Calculated properties

| Crystal | Space group | Case | Method | Remark | Result |
|---|---|---|---|---|---|
| ZnF2(101) | - | reaction Zn(CH3)* + F* → Zn vacancy + ZnF(CH3)(g) at a top Zn atom (originally bonded to 5 F), lateral cell area of 1.32 nm² | RPBE//r2SCAN+rVV10 | not checked against measurements | energy to desorb the etch product 0.80 eV |
| clean (0001) surface of β-Si3N4 | - | S atom (in F2S; bonded to 2 F, and to 2 N of the surface) of reacted SF6 (split into F2S (on N) and 4 × F (on Si)), areal coverage of 0.67 per square nanometer | PBEsol ΔSCF on r2SCAN+rVV10 geometries | not checked against measurements; the surface is metastable, as it has a lower form; other products may be lower | S 2p3/2 chemical shift referenced to the sulfur atom bonded to 6 F in the free SF6 molecule -5.07 eV |
| hydroxylated α-cristobalite SiO2(101) (single silanols, 4.9 OH/nm²) | - | band of the antisymmetric Si-C stretch of CH3 bonded to Si (mixed with the rock of CH3 bonded to Si; skeletal bend at Si bonded to two C and two O; one mode per cell) at the reacting site after the step O-H* + SiMe3(OEt) → O-SiMe2(OEt)* + CH4, lateral cell size 1.6 nm² | r2SCAN+rVV10 | such values missed their lab check in r2SCAN+rVV10; the product may have lower forms | wave number (harmonic) 809 1/cm |
| amorphous indium gallium zinc oxide with an atomic ratio of In:Ga:Zn = 5:1:6 | - | hydroxyl's O at an O vacancy holding two H (charge +2) | LAK ΔSCF on r2SCAN geometries | a learned potential made the glass; without the cell's charged background, about 0.2 eV higher per unit of positive charge; some sites include a lasting rearrangement of the glass | O 1s XPS binding-energy shift from the element's mean in the defect-free film (7-site average) 1.46 eV; minimum ΔE_B(O 1s) over 7 sites, referenced to the mean for O in the defect-free film 1.00 eV; E_b(O 1s, highest of 7 sites) − E_b(O 1s, defect-free film mean) 1.86 eV |
| H-covered InP(001)-2×2 | - | reaction Zn(CH3)2(g) + H* → ZnCH3* + CH4(g) (exchange with a surface group; the molecule's C atom bonds to the surface group's H atom, and the rest of the molecule stays on the surface) at a surface P atom, one H on each dimer, 1.39 nm² cell | ωB97M-V//r2SCAN+rVV10 | not checked against measurements | energy required to desorb the gaseous product 0.18 eV |
| cubic TiN | Fm-3m, no. 225 | Cl atom adsorption on the (100) surface, Cl adsorbed at the step and coordinated to 1 Ti at its edge and 1 Ti at its base, on unreconstructed stepped (501) with 10.5 Å terraces and steps parallel to [010], one Cl every 8.4 Å along the step | RPBE on rescaled PBEsol geometries | not checked against measurements | relative energy ΔE with respect to the most favorable terrace site -0.74 eV |
| GaAs | - | Si_{Ga}-Va_{Ga} complex, charge 0, spin 1, about C1 symmetry, nucleus: As with 3 Ga at 2.45 to 2.46 Å, with the most spin | PBEsol on HSE06 geometries | the ground state is unsure | C_Q(⁷⁵As) 34.2 MHz; net spin within the atom's Voronoi cell 0.362 electrons |
| gaseous SeOF | - | name: fluorooxoselenium | binary-encounter-Bethe (BEB) theory on G0W0 levels//ωB97X-D3(BJ) | not checked against measurements | total cross section for ionization by electron impact at 70 eV 6.00 Å²; total cross section for ionization by electron impact at 100 eV 6.13 Å²; total cross section for ionization by electron impact at 200 eV 5.23 Å²; total cross section for ionization by electron impact at 500 eV 3.26 Å²; total cross section for ionization by electron impact at 1000 eV 2.02 Å² |
| germanium (100)-(2×1) surface with one SH group and one hydrogen atom per dimer and the groups lined up on one side of the row | - | band of the rock of CH3 bonded to N (mixed with the antisymmetric deformation of CH3 bonded to N; the highest in wavenumber of 3 such; 3 modes per cell) at the reacting site after the step S-H* + Hf(NMe2)4 → S-Hf(NMe2)3* + HNMe2, lateral cell size 1.3 nm² | rev-vdW-DF2 | not checked against measurements; the product may have lower forms | I_IR per cell (E ⊥ surface) 15 km/mol |
| the second transition state in the aqueous cleavage of the Si-N bond of Si(NH2)2(OH)-NH2 (a cluster model of silicon nitride) by HO2⁻ (keeping its O-O bond) | - | 3 further explicit waters, etchant at 1 mol/L, associative path; at this point: H transfer | ωB97M-V/SMD//B3LYP-D4 | - | Wiberg bond index of the Si–N bond to the leaving group 0.53; IAO-derived charge of the silicon center 1.74 e; IAO charge q(N) of the leaving atom -0.91 e |
| fluorinated monoclinic HfO2(-111), with 18.3 F per nm² | - | band of the Hf-F stretch of F bonded to two Hf (mixed with the skeletal bend at Hf bonded to four F and three O; skeletal bend at Hf bonded to three F and four O; the lower in wavenumber of 2 such; 3 modes per cell), lateral cell size 1.3 nm² | r2SCAN+rVV10 | not checked against measurements; less sure, as it couples to atoms that were held | I_IR per cell (E ⊥ surface) 9.3 km/mol |
| amorphous indium gallium zinc oxide with an atomic ratio of In:Ga:Zn = 4:2:3 | - | O atom (neighbours Ga at 1.80 Å (which has 4 O), Zn at 2.08 Å (4 O), In at 2.12 Å (5 O)), melt-quench model no. 6, without defects, 1 eV smearing, energy calibration from the experimental ZnO peak position | r2SCAN with half a core hole | such values missed their lab check; a learned potential made the glass | X-ray absorption onset E_onset at the O K edge (0.25 Mb criterion) 531.92 eV; O K-edge XAS centroid (528–548 eV) 538.58 eV; O K-edge XAS peak position (1st of 3 peaks) 534.7 eV; O K-edge absorption peak energy (2nd of 3 peaks) 537.1 eV; hν at O K-edge XAS peak 3 of 3 543.1 eV |
| AlH2(acac) on Pt(111) | - | acac: acetylacetonate | rev-vdW-DF2 | - | minimum adsorbate–surface C–Pt distance 2.07 angstrom; r_max(C–C), adsorbate-internal bonds 1.56 angstrom; max. Al-O bond length (adsorbate) 1.95 angstrom; max. C-O bond length (adsorbate) 1.34 angstrom; max. Al-H bond length (adsorbate) 1.60 angstrom |
| CHCHCCHCHC* → CHCHCCHCH* + C* on Rh(100) | - | - | optB88-vdW//rev-vdW-DF2 | not checked against measurements | reaction energy E_rxn, non-interacting separate adsorbates -0.63 eV |
| gaseous InEtCl | - | name: chloro(ethyl)indium | binary-encounter-Bethe (BEB) theory on G0W0 levels//ωB97X-D3(BJ) | not checked against measurements | rate coefficient for ionization by electron impact (Maxwell–Boltzmann distribution, k_BT_e = 2 eV) 6e-16 m³/s; rate coefficient for ionization by electron impact (Maxwell–Boltzmann distribution, k_BT_e = 3 eV) 4.1e-15 m³/s; rate coefficient for ionization by electron impact (Maxwell–Boltzmann distribution, k_BT_e = 5 eV) 2.3e-14 m³/s; rate coefficient for ionization by electron impact (Maxwell–Boltzmann distribution, k_BT_e = 10 eV) 1.1e-13 m³/s |
| underdense amorphous InGaZnO4 of density 5.24 g/cm³ | - | In atom (neighbours O at 2.13, 2.15, 2.16 and 2.32 Å; H at 1.75 Å; nearest metal Ga at 3.00 Å; 1.75 Å from the defect) at an O vacancy holding one H (charge -1; as H on metal; the missing O was bonded to 1 In, 1 Ga and 1 Zn; nearest metals Ga at 1.5 Å, Zn at 1.7 Å, In at 2.3 Å, Zn at 3.0 Å and Zn at 3.3 Å) | LAK on r2SCAN geometries | such values missed their lab check, which had only other elements; a learned potential made the glass; it may ionize in a larger cell; metals trap two of the electrons, and in HSE06 such forms are almost never as stable as charge +1 | indium-115 quadrupolar coupling C_Q -209 MHz; asymmetry parameter η of the electric field gradient tensor 0.41 |